DFT results

When BaAg2SiTe2Se2 (C2, no. 5) is calculated with hybrid DFT (HSE06), the calculated minimum direct energy gap is 0.92 eV, the calculated E_g (with SOC) is 0.92 eV and the calculated smallest same-k valence-to-conduction gap with SOC is 0.92 eV. When CrPSe3S (C2/m, no. 12) is calculated with hybrid DFT (HSE06), the calculated minimum direct energy gap is 1.44 eV. We ran DFT (r2SCAN) on Sr2ZnRhO6 (strontium zinc rhodium oxide) (Fm-3m, no. 225) and found that its calculated minimum direct energy gap is 0.26 eV. When Cs2TlSb2Cl9 (P-3m1) is calculated with hybrid DFT (HSE06), the calculated minimum direct energy gap is 2.96 eV, the calculated E_g (with SOC) is 2.65 eV and the calculated smallest same-k valence-to-conduction gap with SOC is 2.78 eV. We ran hybrid DFT (HSE06) on Dion–Jacobson layered perovskite CsBa2Ta3O10 and found that its calculated minimum direct energy gap is 3.81 eV, its calculated E_g (with SOC) is 3.40 eV and its calculated smallest same-k valence-to-conduction gap with SOC is 3.72 eV. We ran DFT (r2SCAN) on Pd2RuF8 (palladium ruthenium fluoride) (C2/m, no. 12) and found that its calculated minimum direct energy gap is 0.70 eV. When K3TeF (Pm-3m, no. 221) is calculated with r²SCAN+rVV10, the calculated minimum direct energy gap is 3.17 eV and the calculated E_g (with SOC) is 2.95 eV. When Li2FeO3 (lithium iron oxide) (C2, no. 5) is calculated with hybrid DFT (HSE06), the calculated minimum direct energy gap is 2.20 eV.